{"formula": "Sn on S's site in free-standing monolayer 1T-HfS2", "xc": "r2SCAN+rVV10 with spin–orbit coupling", "remark": "depends on the cell's size; a carrier spreads over the cell; such values missed their lab check", "charge-state transition level (0/-) referenced to the VBM [eV]": 1.84, "charge-state transition level (0/-) under the CBM [eV]": -0.28, "vacuum-aligned ε(0/-1) [eV]": -4.80}
{"formula": "Ta(NMe2)5 adsorbed on bare amorphous InGaZnO4", "case": "coverage 0.86 × 10¹⁴ cm⁻², molecular state", "xc": "ωB97M-V//r2SCAN+rVV10", "remark": "not checked against measurements; partly dissociated, with a bond stretched by over 18%; one small patch, and a learned potential made the glass; at best metastable, as a reacted form is lower in r2SCAN+rVV10; a bond of the surface opens", "adsorption energy E_ads (negative = exothermic) [eV]": -3.71}
{"formula": "hydroxylated α-cristobalite SiO2(101) (single silanols, 4.9 OH/nm²)", "case": "reaction O-SiH2(NEt2)* + NH2 → O-SiH(NEt2)* + NH3 (hydrogen abstraction by a radical; following O-H* + SiH2(NEt2)2 → O-SiH2(NEt2)* + HNEt2; the grafted Si is bonded to one O of the surface), 1.63 nm² surface cell", "xc": "r2SCAN+rVV10", "remark": "not checked against measurements; no other adsorption site was searched", "reactant adsorption energy (negative if bound) [eV]": -0.39}
{"formula": "gaseous HfF2(NMe2)2⁺", "case": "doublet, cation of: bis(dimethylamido)difluorohafnium", "xc": "ωB97X-D3(BJ)", "center–ligand internuclear distance R(Hf–F) [Å]": 1.903, "shortest centre–ligand Hf–N bond distance [Å]": 1.984, "maximum centre-to-ligand Hf–N distance [Å]": 2.174, "F–Hf–F angle [deg]": 124, "minimum F-Hf-N angle [deg]": 105, "largest fluorine–hafnium–nitrogen bond angle [deg]": 112}
{"formula": "the reaction MoBr* → Mo* + Br* on Si-terminated tetragonal MoSi2(112) precovered with 12.1 O per nm²", "case": "1.24 nm² cell", "xc": "harmonic transition-state theory on optB88-vdW//rev-vdW-DF2", "remark": "the same calculation in rev-vdW-DF2 missed its lab check on clean surfaces' barriers; the surface itself rearranges; the layer rearranges into a higher form than its reference, and a lower one may exist; the layer has a lower arrangement that the search missed; may include a further rebuilding of the surface", "log₁₀ of the forward rate constant k_f (s⁻¹) at 200 °C": 10.2, "log₁₀ of the forward rate constant k_f (s⁻¹) at 300 °C": 10.6, "log₁₀ of the forward rate constant k_f (s⁻¹) at 400 °C": 10.8}
{"formula": "gaseous Ni(tmeda)(SiH3)Cl", "case": "tmeda: tetramethylethylenediamine", "xc": "r2SCAN-D4//ωB97X-D3(BJ)", "spin-state energy of the triplet with respect to the singlet [kJ/mol]": 24.7}
{"formula": "diamond (C)", "case": "substitutional F, q = +2, 1 unpaired spin, without phonon-carrier scattering", "xc": "HSE06 (partly with r2SCAN force constants) + T-matrix and Boltzmann transport", "remark": "the same calculation in r2SCAN missed its lab check on dopants that give free carriers; leaves out scattering by the defect's spin or reorientation; from a small supercell, whose images affect the defect strongly", "threshold defect concentration (10% decrease in lattice thermal conductivity κ_lat, 300 K) [cm⁻³]": 1.4e+18, "threshold defect concentration (50% decrease in lattice thermal conductivity κ_lat, 300 K) [cm⁻³]": 2e+19}
{"formula": "gaseous GeMe(OH)⁻", "case": "doublet, anion of: hydroxo(methyl)germanium", "xc": "ωB97X-D3(BJ)", "Ge–C distance [Å]": 2.032, "Ge–O distance [Å]": 1.900, "angle between the Ge–C and Ge–O bonds [deg]": 92}
{"formula": "adsorbate-free Cu(111)", "case": "S atom (bonded to 2 O, and to Cu of the surface) of intact adsorbed SO2, at a coverage of 1.14/nm²", "xc": "r2SCAN+rVV10", "minimum bond distance r_min(S–O) [Å]": 1.53, "maximum S–O bond length [Å]": 1.57, "sulfur–copper bond distance to the surface [Å]": 2.25, "z coordinate relative to the highest non-hydrogen atom of the slab without adsorbate [Å]": 2.1}
{"formula": "an adlayer of atomic N on Ni/Si-terminated NiSi(111)", "case": "1.16 nm² cell", "xc": "RPBE//rev-vdW-DF2", "remark": "not checked against measurements; the surface itself rearranges", "integral formation energy per adsorbate at 5.2 nm⁻², referred to gaseous N2 [eV]": -0.24, "integral formation energy per adsorbate at 10.4 nm⁻², referred to gaseous N2 [eV]": -0.22, "integral formation energy per adsorbate at 15.5 nm⁻², referred to gaseous N2 [eV]": 0.03}
{"formula": "IrSi", "sg": "Pnma", "case": "substitutional Ir on the Si sublattice paired with a single Si vacancy", "xc": "PBEsol + transition-state theory with r2SCAN vibrations", "remark": "the same calculation in r2SCAN missed its lab check on diffusion in compounds; the perfect crystal would probably distort at 0 K; the crystal distorts easily, so it may depend on the cell", "log10 D_d ∥ b (defect diffusivity in cm²/s, T = 300 °C)": -10.6}
{"formula": "InP (001) (2x4 mixed-dimer reconstruction, otherwise clean)", "case": "reaction AsH3(g) + Cl* → AsH2* + HCl(g) (exchange with a surface group; the molecule's H atom bonds to the surface group's Cl atom, and the rest of the molecule stays on the surface) at a surface In atom, with an H-terminated P neighbour, 2.77 nm² supercell", "xc": "rev-vdW-DF2//r2SCAN+rVV10", "remark": "not checked against measurements", "adsorption energy before reaction (negative if bound) [eV]": -0.41, "E(separated products) − E(separated reactants) [eV]": 0.65, "reaction energy from separated reactants to adsorbed products, before desorption [eV]": 0.36, "energy needed to release the adsorbed product into the gas phase [eV]": 0.29}